DFT results

crystal & system & functional & min. Ag-Rh interatomic distance, d_min [Å] & Bader charge of the Ag solute [e] & grain boundary expansion relative to the clean boundary, measured along the boundary normal [Å] \\
\hline
Ag at the Σ9 (114)[1-10] symmetric tilt boundary in face-centred cubic Rh & substitutional at Rh site, 0.82 solute atoms/nm² & DFT-r2SCAN & 2.74 & 0.10 & 0.02 \\